Relaxed structures from a DFT study of a free-standing (110) film of 6 cation layers cut from rutile (P42/mnm) GeO2; 2×1 cell, bare, doped with 2 N for O and 1 O vacancy per 36 Å² cell

They can include metastable forms, forms that only their symmetry keeps from distorting, and reference structures, such as a clean host or a free molecule. Many lattices were held, and may come from another functional. Learned potentials proposed many of the starting structures, and made any amorphous part.

A film (24 Ge, 2 N and 45 O atoms), relaxed in r2SCAN+rVV10:
71
Lattice="5.7493 0 0 0 6.2284 0 0 0 32.1" pbc="T T F"
O 0.019 3.125 7.003
O 2.894 3.125 7.003
O 1.456 1.167 8.141
O 4.331 1.167 8.141
Ge 1.456 3.124 8.076
Ge 4.331 3.124 8.076
O 1.456 5.082 8.138
O 4.331 5.082 8.138
Ge 0.019 0.01 8.422
Ge 2.894 0.01 8.422
O 0.02 3.125 9.449
O 2.894 3.125 9.449
O 0.02 0.008 10.224
O 2.895 0.008 10.224
Ge 0.02 3.123 11.31
Ge 2.895 3.123 11.309
O 1.458 1.898 11.387
O 4.332 1.898 11.387
O 1.458 4.347 11.389
O 4.332 4.347 11.389
Ge 1.457 0.008 11.466
Ge 4.332 0.008 11.466
O 0.021 0.009 12.636
O 2.895 0.009 12.635
O 0.021 3.12 13.269
O 2.896 3.12 13.269
Ge 0.022 0.006 14.547
Ge 2.896 0.006 14.543
O 1.459 1.213 14.517
O 4.334 1.213 14.517
Ge 1.46 3.12 14.476
Ge 4.333 3.12 14.476
O 1.459 5.027 14.516
O 4.334 5.027 14.516
O 0.023 3.12 15.701
O 2.897 3.12 15.704
O 0.024 0.006 16.433
O 2.898 0.006 16.428
Ge 1.468 0.005 17.641
Ge 4.33 0.004 17.641
O 1.46 1.909 17.621
O 4.338 1.908 17.62
Ge 0.024 3.119 17.602
Ge 2.899 3.119 17.611
O 1.46 4.331 17.62
O 4.338 4.331 17.62
O 0.025 0.005 18.843
O 2.9 0.005 18.851
O 0.026 3.122 19.527
O 2.901 3.122 19.514
Ge 0.026 0.008 20.721
O 1.475 1.217 20.743
Ge 1.463 3.119 20.732
Ge 4.339 3.123 20.733
O 4.328 5.027 20.746
Ge 2.901 0.007 20.79
O 4.328 1.216 20.755
O 1.474 5.028 20.758
O 2.901 3.122 21.922
O 0.027 3.122 21.963
O 0.027 0.014 22.571
O 2.902 0.014 22.794
Ge 2.902 3.128 23.796
Ge 4.466 0.134 23.869
Ge 0.027 3.128 23.886
Ge 1.338 6.122 23.869
O 1.503 1.811 23.992
O 4.302 4.445 23.989
N 4.303 1.998 24.185
N 1.502 4.258 24.183
O 0.027 0.013 25.097

A film (24 Ge, 2 N and 45 O atoms), relaxed in r2SCAN+rVV10:
71
Lattice="5.7493 0 0 0 6.2284 0 0 0 32" pbc="T T F"
O 0.001 3.069 6.993
O 2.876 3.069 6.993
O 1.439 1.11 8.129
O 4.313 1.11 8.128
Ge 1.439 3.067 8.066
Ge 4.313 3.067 8.066
O 1.439 5.025 8.132
O 4.313 5.025 8.132
Ge 0.001 6.182 8.413
Ge 2.876 6.182 8.412
O 0.002 3.067 9.439
O 2.876 3.067 9.439
O 0.002 6.184 10.214
O 2.876 6.184 10.214
Ge 0.002 3.069 11.298
Ge 2.876 3.069 11.3
O 1.439 1.844 11.379
O 4.314 1.844 11.379
O 1.439 4.294 11.377
O 4.314 4.294 11.377
Ge 1.44 6.183 11.457
Ge 4.313 6.183 11.457
O 0.002 6.183 12.624
O 2.876 6.183 12.627
O 0.002 3.071 13.256
O 2.877 3.07 13.256
O 1.44 1.163 14.503
O 4.314 1.163 14.503
Ge 1.439 3.07 14.461
Ge 4.315 3.07 14.461
O 1.44 4.976 14.506
O 4.314 4.976 14.506
Ge 0.002 6.184 14.53
Ge 2.877 6.184 14.542
O 0.002 3.068 15.689
O 2.877 3.068 15.684
O 0.003 6.187 16.412
O 2.878 6.187 16.425
O 1.442 1.862 17.611
O 4.313 1.862 17.612
Ge 0.003 3.071 17.59
Ge 2.877 3.071 17.575
O 1.442 4.279 17.603
O 4.313 4.278 17.603
Ge 1.425 6.184 17.635
Ge 4.331 6.184 17.635
O 0.003 6.18 18.849
O 2.878 6.178 18.817
O 0.003 3.081 19.506
O 2.877 3.083 19.513
O 1.442 1.18 20.706
O 4.313 1.18 20.712
Ge 1.443 3.073 20.699
Ge 4.312 3.076 20.698
O 1.441 4.972 20.742
O 4.314 4.972 20.735
Ge 2.876 6.19 20.668
Ge 0.003 6.196 20.887
O 0.002 3.064 21.924
O 2.879 3.062 21.97
O 2.881 6.218 22.531
N 0.017 0.013 22.812
Ge 4.233 0.003 23.754
Ge 0.037 3.134 23.755
Ge 2.848 3.132 23.847
Ge 1.562 6.117 23.818
O 4.325 4.303 24.011
O 1.432 1.842 24.068
O 4.347 1.975 24.107
N 1.42 4.268 24.224
O 2.973 0.029 25.007

A film (24 Ge, 2 N and 45 O atoms), relaxed in r2SCAN+rVV10:
71
Lattice="5.7493 0 0 0 6.2284 0 0 0 32.1" pbc="T T F"
O 2.861 3.089 6.993
O 5.736 3.089 6.993
O 1.424 1.132 8.136
O 4.298 1.132 8.135
Ge 1.424 3.09 8.065
Ge 4.298 3.09 8.065
O 1.424 5.048 8.13
O 4.298 5.047 8.13
Ge 2.861 6.204 8.418
Ge 5.736 6.204 8.418
O 2.861 3.09 9.438
O 5.736 3.089 9.438
O 2.861 6.196 10.219
O 5.736 6.196 10.219
Ge 2.862 3.083 11.296
Ge 5.736 3.083 11.296
O 1.424 1.858 11.376
O 4.299 1.858 11.376
O 1.424 4.307 11.38
O 4.299 4.307 11.381
Ge 1.424 6.197 11.463
Ge 4.299 6.197 11.464
O 2.861 6.196 12.633
O 5.736 6.196 12.633
O 2.861 3.078 13.252
O 5.736 3.078 13.252
O 1.423 1.17 14.51
O 4.297 1.17 14.509
Ge 1.424 3.075 14.454
Ge 4.298 3.075 14.453
O 1.423 4.983 14.511
O 4.298 4.982 14.51
Ge 2.86 6.191 14.551
Ge 5.735 6.191 14.551
O 2.861 3.074 15.677
O 5.734 3.074 15.677
O 2.861 6.196 16.435
O 5.732 6.196 16.435
O 1.422 1.871 17.606
O 4.296 1.872 17.611
Ge 2.858 3.08 17.56
Ge 5.734 3.08 17.56
O 1.421 4.288 17.59
O 4.296 4.288 17.598
Ge 1.421 6.192 17.657
Ge 4.296 6.193 17.664
O 2.853 6.187 18.864
O 5.738 6.187 18.864
O 2.852 3.101 19.478
O 5.738 3.101 19.478
Ge 4.295 3.094 20.645
O 4.295 1.208 20.687
Ge 1.42 3.09 20.654
O 4.294 4.982 20.745
O 1.42 1.198 20.753
O 1.42 4.985 20.778
Ge 2.864 6.213 20.823
Ge 5.726 6.212 20.823
O 2.869 3.077 21.895
O 5.718 3.078 21.895
O 2.921 0.032 22.687
O 5.666 0.032 22.687
Ge 0.106 3.215 23.707
Ge 2.727 3.215 23.707
O 1.416 4.468 23.841
Ge 1.415 0.181 24.077
N 1.416 2.046 24.148
Ge 4.29 5.868 24.057
N 4.291 3.903 24.239
O 2.912 0.038 25.107
O 5.667 0.04 25.107

A film (24 Ge, 2 N and 45 O atoms), relaxed in r2SCAN+rVV10:
71
Lattice="5.7493 0 0 0 6.2284 0 0 0 32.6" pbc="T T F"
O 2.865 3.107 6.988
O 5.74 3.107 6.988
O 1.427 1.151 8.121
O 4.302 1.151 8.122
Ge 1.428 3.109 8.06
Ge 4.303 3.109 8.06
O 1.427 5.066 8.117
O 4.302 5.066 8.117
Ge 2.865 6.223 8.398
Ge 5.739 6.223 8.399
O 2.865 3.109 9.434
O 5.739 3.109 9.434
O 2.865 6.218 10.2
O 5.739 6.218 10.2
Ge 2.865 3.106 11.298
Ge 5.739 3.106 11.298
O 1.427 1.88 11.368
O 4.302 1.88 11.369
O 1.427 4.331 11.371
O 4.302 4.331 11.372
Ge 1.428 6.22 11.439
Ge 4.301 6.22 11.44
O 2.864 6.219 12.61
O 5.739 6.219 12.606
O 2.863 3.105 13.256
O 5.739 3.105 13.257
O 1.424 1.197 14.492
O 4.302 1.198 14.488
Ge 1.426 3.105 14.471
Ge 4.3 3.106 14.469
O 1.424 5.013 14.493
O 4.302 5.013 14.489
Ge 2.864 6.22 14.514
Ge 5.737 6.22 14.501
O 2.864 3.103 15.695
O 5.735 3.102 15.698
O 2.864 6.22 16.388
O 5.731 6.221 16.391
O 1.429 1.889 17.603
O 4.291 1.891 17.625
Ge 2.858 3.106 17.623
Ge 5.737 3.103 17.618
O 1.426 4.317 17.597
O 4.294 4.316 17.609
Ge 1.408 6.218 17.581
Ge 4.311 6.217 17.593
O 2.85 6.205 18.755
O 5.743 6.212 18.827
O 0.005 3.109 19.496
O 2.844 3.12 19.574
Ge 2.894 0.032 20.555
Ge 5.706 0.027 20.771
O 1.447 1.203 20.828
Ge 4.339 3.035 20.796
Ge 1.407 3.128 20.767
O 4.275 4.972 20.782
O 1.469 5.093 20.853
N 4.256 1.157 20.98
N 0.028 3.183 21.965
O 2.855 3.182 22.063
O 0.057 6.199 23.05
Ge 0.032 3.116 23.701
Ge 2.897 3.11 23.832
O 1.477 1.924 24.175
O 4.336 1.938 24.173
O 1.472 4.273 24.248
O 4.326 4.288 24.189
Ge 4.5 0 24.374
Ge 1.318 6.217 24.412
O 2.915 0.005 25.096
O 0.02 0.011 25.612

A film (24 Ge, 2 N and 45 O atoms), relaxed in r2SCAN+rVV10:
71
Lattice="5.7493 0 0 0 6.2284 0 0 0 32.7" pbc="T T F"
O 2.865 3.108 7.001
O 5.739 3.108 7.001
O 1.428 1.151 8.133
O 4.303 1.151 8.133
Ge 1.428 3.109 8.074
Ge 4.303 3.109 8.074
O 1.428 5.066 8.134
O 4.303 5.066 8.134
Ge 2.866 6.224 8.414
Ge 5.74 6.224 8.415
O 2.866 3.108 9.447
O 5.741 3.108 9.447
O 2.867 6.223 10.216
O 5.741 6.224 10.216
Ge 2.868 3.109 11.31
Ge 5.743 3.109 11.31
O 1.43 1.884 11.384
O 4.305 1.884 11.384
O 1.43 4.334 11.383
O 4.305 4.334 11.383
Ge 1.431 6.224 11.456
Ge 4.305 6.224 11.456
O 2.868 6.223 12.626
O 5.743 6.223 12.624
O 2.869 3.111 13.268
O 5.744 3.111 13.268
O 1.432 1.204 14.505
O 4.308 1.204 14.506
Ge 1.433 3.111 14.479
Ge 4.308 3.111 14.479
O 1.432 5.017 14.506
O 4.308 5.018 14.506
Ge 2.87 6.225 14.532
Ge 5.745 6.225 14.523
O 2.871 3.111 15.706
O 5.746 3.111 15.707
O 2.872 6.225 16.41
O 5.747 6.225 16.408
O 1.436 1.901 17.621
O 4.311 1.902 17.631
Ge 2.874 3.111 17.618
Ge 5.748 3.11 17.625
O 1.436 4.319 17.633
O 4.311 4.32 17.622
Ge 1.427 6.226 17.616
Ge 4.32 6.224 17.616
O -0.001 6.225 18.829
O 2.874 6.225 18.792
O 2.876 3.108 19.55
O 0.001 3.107 19.553
Ge 2.876 6.222 20.636
Ge 4.31 3 20.748
Ge 1.442 3.215 20.748
O 1.44 1.307 20.848
O 4.313 4.908 20.846
Ge 0.001 6.222 20.763
N 4.288 1.122 21.013
N 1.465 5.093 21.009
O 0.003 3.108 22.064
O 2.878 3.109 22.095
O 0.005 6.212 23.154
Ge 0.006 3.099 23.804
Ge 2.88 3.1 23.843
O 1.446 1.922 24.212
O 4.321 1.939 24.246
O 4.315 4.276 24.219
O 1.439 4.259 24.252
Ge 1.282 6.203 24.458
Ge 4.479 6.222 24.459
O 2.88 6.215 25.144
O 0.007 6.215 25.699

A film (24 Ge, 2 N and 45 O atoms), relaxed in r2SCAN+rVV10:
71
Lattice="5.7493 0 0 0 6.2284 0 0 0 32.6" pbc="T T F"
O 0 3.114 7.022
O 2.875 3.113 7.022
Ge 1.438 3.117 8.095
Ge 4.312 3.117 8.095
O 1.437 5.075 8.148
O 4.312 5.075 8.148
O 1.437 1.16 8.159
O 4.312 1.16 8.159
Ge 0 0.002 8.433
Ge 2.875 0.002 8.432
O 0 3.12 9.468
O 2.875 3.12 9.469
O 0 6.224 10.233
O 2.875 6.224 10.232
Ge 0 3.113 11.333
Ge 2.875 3.113 11.334
O 1.437 1.887 11.4
O 4.312 1.887 11.4
O 1.437 4.339 11.407
O 4.312 4.339 11.407
Ge 1.438 6.227 11.47
Ge 4.311 6.227 11.47
O 0 0 12.636
O 2.874 0 12.641
O 0 3.108 13.29
O 2.874 3.108 13.292
O 1.435 1.201 14.525
O 4.313 1.201 14.525
Ge 1.436 3.11 14.508
Ge 4.313 3.11 14.508
O 1.436 5.018 14.52
O 4.313 5.018 14.52
Ge 0 6.224 14.525
Ge 2.874 6.224 14.542
O 0 3.111 15.734
O 2.874 3.111 15.731
O 0 6.219 16.416
O 2.874 6.219 16.419
O 1.436 1.887 17.632
O 4.312 1.887 17.632
O 1.436 4.326 17.637
O 4.312 4.326 17.637
Ge 1.417 6.221 17.604
Ge 4.332 6.221 17.604
Ge 0 3.107 17.674
Ge 2.874 3.106 17.661
O 2.874 6.222 18.778
O 0 6.221 18.869
O 0 3.102 19.554
O 2.874 3.101 19.554
Ge 2.874 6.219 20.546
O 1.466 5.057 20.845
O 4.283 5.057 20.845
Ge 0 6.217 20.818
O 1.465 1.149 20.853
O 4.283 1.149 20.853
Ge 1.442 3.104 20.863
Ge 4.306 3.104 20.863
N 0 3.102 21.99
N 2.874 3.105 22.023
O 0 6.203 22.973
Ge 0 3.091 23.743
Ge 2.874 3.092 23.78
O 1.428 1.908 24.219
O 4.32 1.908 24.219
O 1.427 4.27 24.229
O 4.321 4.27 24.229
Ge 1.285 6.204 24.377
Ge 4.463 6.204 24.377
O 2.874 6.205 25.073
O -0.001 6.206 25.578

A film (24 Ge, 2 N and 45 O atoms), relaxed in r2SCAN+rVV10:
71
Lattice="5.7493 0 0 0 6.2284 0 0 0 32.2" pbc="T T F"
O 0.002 3.11 6.991
O 2.878 3.11 6.991
O 1.44 1.142 8.107
O 4.314 1.143 8.115
Ge 1.44 3.1 8.06
Ge 4.314 3.101 8.061
O 1.44 5.056 8.142
O 4.314 5.056 8.145
Ge 0.003 6.218 8.415
Ge 2.876 6.218 8.415
O 0.008 3.085 9.44
O 2.873 3.085 9.44
O 0.009 0.011 10.214
O 2.872 0.011 10.214
Ge 2.882 3.112 11.295
Ge 5.749 3.112 11.295
O 4.315 4.338 11.347
O 1.441 1.893 11.441
O 4.315 1.894 11.404
O 1.441 4.318 11.395
Ge 4.315 0.002 11.47
Ge 1.441 6.212 11.474
O 0.001 6.205 12.627
O 2.881 6.206 12.627
O 2.937 3.166 13.304
O 5.696 3.166 13.305
Ge 4.317 2.747 14.481
Ge 1.442 3.303 14.488
Ge 0.132 0.112 14.624
Ge 2.753 0.112 14.624
N 4.317 0.938 14.559
O 1.442 1.384 14.572
N 1.442 5.107 14.564
O 2.954 3.188 15.706
O 5.681 3.187 15.706
O 0.003 6.218 16.539
O 2.882 6.218 16.539
O 1.443 1.917 17.614
Ge 2.886 3.126 17.62
Ge 5.749 3.126 17.62
O 4.318 1.918 17.66
O 1.443 4.317 17.661
O 4.317 4.336 17.711
Ge 1.443 6.224 17.75
Ge 4.317 0.014 17.752
O 0.01 0.018 18.956
O 2.876 0.018 18.956
O 0.01 3.1 19.548
O 2.876 3.1 19.548
Ge 1.443 3.11 20.726
Ge 4.318 3.111 20.72
O 1.443 1.222 20.835
O 4.318 1.222 20.829
O 1.443 5 20.812
O 4.318 5 20.809
Ge 0.006 6.225 20.908
Ge 2.88 6.226 20.908
O 0.005 3.117 21.969
O 2.883 3.117 21.969
O 0.006 6.212 22.764
O 2.882 6.213 22.764
Ge 0.007 3.105 23.771
Ge 2.882 3.105 23.771
O 1.445 1.947 24.053
O 4.319 1.947 24.054
O 1.445 4.26 24.067
O 4.319 4.26 24.069
Ge 1.445 6.218 24.137
Ge 4.32 6.218 24.138
O 0.008 6.222 25.209
O 2.882 6.222 25.209

A film (24 Ge, 2 N and 45 O atoms), relaxed in r2SCAN+rVV10:
71
Lattice="5.7493 0 0 0 6.2284 0 0 0 32.1" pbc="T T F"
O 0.007 3.107 6.991
O 2.883 3.107 6.991
O 1.445 1.107 8.064
O 4.32 1.109 8.075
Ge 1.445 3.069 8.061
Ge 4.319 3.071 8.062
O 1.445 5.023 8.198
O 4.32 5.025 8.198
Ge 0.008 6.196 8.42
Ge 2.881 6.196 8.42
O 0.013 3.016 9.435
O 2.878 3.016 9.435
O 0.014 0.059 10.22
O 2.876 0.059 10.22
O 4.32 4.348 11.247
Ge 0.003 3.123 11.287
Ge 2.888 3.124 11.287
O 1.446 4.334 11.314
O 1.446 1.902 11.484
O 4.32 1.897 11.458
Ge 1.445 6.223 11.472
Ge 4.32 6.227 11.463
O 2.892 6.14 12.633
O 5.748 6.14 12.633
O 2.949 3.329 13.256
O 5.692 3.328 13.256
Ge 4.321 2.877 14.431
Ge 1.446 3.274 14.441
N 4.321 1.071 14.507
N 1.447 1.45 14.51
O 1.446 5.152 14.517
Ge 0.139 0.265 14.564
Ge 2.753 0.264 14.564
O 2.965 3.345 15.651
O 5.676 3.345 15.651
O 2.892 6.153 16.435
O 5.748 6.153 16.435
O 1.445 1.919 17.491
O 4.32 1.914 17.521
Ge 0.001 3.137 17.542
Ge 2.89 3.137 17.542
O 1.445 4.321 17.634
Ge 4.32 0.004 17.658
O 4.32 4.334 17.705
Ge 1.445 6.226 17.651
O 0.013 0.046 18.855
O 2.877 0.045 18.855
O 0.012 3.047 19.463
O 2.877 3.047 19.463
Ge 1.444 3.079 20.637
Ge 4.319 3.082 20.63
O 1.444 4.973 20.689
O 4.319 4.974 20.687
O 1.444 1.194 20.766
O 4.319 1.194 20.758
Ge 0.007 6.198 20.809
Ge 2.881 6.198 20.809
O 0.005 3.106 21.879
O 2.883 3.106 21.879
O 0.006 6.155 22.665
O 2.882 6.155 22.665
Ge 0.006 3.069 23.68
Ge 2.881 3.069 23.68
O 1.444 1.906 23.936
O 4.319 1.906 23.938
O 1.444 4.219 23.995
O 4.319 4.219 23.997
Ge 1.444 6.18 24.037
Ge 4.318 6.18 24.038
O 0.006 6.196 25.109
O 2.881 6.196 25.109
